Relaxed structures from a DFT study of the reaction HI* → H* + I* on Mo(110) precovered with 10.7 F per nm²

They can include metastable forms and reference structures, such as a clean host or a free molecule. Learned potentials proposed many of the starting structures, and made any amorphous part.

A slab (F12Mo64), relaxed in rev-vdW-DF2 with the first 32 atoms held:
76
Lattice="10.9074 0 0 -3.6358 10.2836 0 0 0 22.5" pbc="T T F"
Mo 0 0 6
Mo 2.727 0 6
Mo 5.454 0 6
Mo 8.181 0 6
Mo -0.909 2.571 6
Mo 1.818 2.571 6
Mo 4.545 2.571 6
Mo 7.272 2.571 6
Mo -1.818 5.142 6
Mo 0.909 5.142 6
Mo 3.636 5.142 6
Mo 6.363 5.142 6
Mo -2.727 7.713 6
Mo 0 7.713 6
Mo 2.727 7.713 6
Mo 5.454 7.713 6
Mo 0.909 1.285 8.226
Mo 3.636 1.285 8.226
Mo 6.363 1.285 8.226
Mo 9.089 1.285 8.226
Mo 0 3.856 8.226
Mo 2.727 3.856 8.226
Mo 5.454 3.856 8.226
Mo 8.181 3.856 8.226
Mo -0.909 6.427 8.226
Mo 1.818 6.427 8.226
Mo 4.545 6.427 8.226
Mo 7.272 6.427 8.226
Mo -1.818 8.998 8.226
Mo 0.909 8.998 8.226
Mo 3.636 8.998 8.226
Mo 6.363 8.998 8.226
Mo 2.71 0.014 10.414
Mo 8.168 0.008 10.416
Mo 10.898 0.01 10.424
Mo -1.79 5.14 10.421
Mo 0.949 5.13 10.425
Mo 3.656 5.135 10.416
Mo -2.726 7.722 10.445
Mo 0.013 7.72 10.426
Mo 1.807 10.282 10.426
Mo 7.281 2.554 10.549
Mo 6.39 5.154 10.457
Mo 2.754 7.702 10.46
Mo 5.467 7.701 10.495
Mo -0.9 2.567 10.565
Mo 1.815 2.57 10.579
Mo 4.547 2.57 10.571
Mo -0.834 6.392 12.508
Mo 5.388 3.917 12.634
Mo 1.959 6.379 12.568
Mo 4.679 6.385 12.635
Mo -1.826 8.904 12.571
Mo 0.749 8.997 12.556
Mo 3.543 9.029 12.583
Mo 6.257 9.046 12.604
Mo 0.917 1.12 12.694
Mo 3.649 1.088 12.721
Mo 8.194 3.989 12.692
Mo 7.497 6.349 12.709
Mo 6.398 1.09 12.768
Mo 9.12 1.093 12.762
Mo 0.01 4.032 12.772
Mo 2.709 4.031 12.754
F 2.015 8.112 14.024
F 6.77 3.394 14.105
F 4.788 8.19 14.054
F 7.588 8.31 14.073
F 6.071 6.006 14.222
F 5.043 1.169 14.321
F -0.362 1.268 14.308
F 2.309 1.37 14.255
F 9.494 3.624 14.261
F 4.068 3.69 14.267
F 1.327 3.802 14.337
F 7.818 1.089 14.356
